{"formula": "Ni5MnSb", "sg": "P4/mmm", "case": "neutral antimony-on-nickel antisite (12-fold site), relative to the pure elements, supercell of 28 atoms", "xc": "BEEF-vdW", "remark": "doubtful: it includes the strain energy of another functional's geometry", "E_form [eV]": 1.21}
{"formula": "Sr2Cu", "sg": "Pnma", "xc": "r2SCAN+SOC", "electronic density of states near the Fermi level (within about 0.4 eV) [states/eV per atom]": 0.795}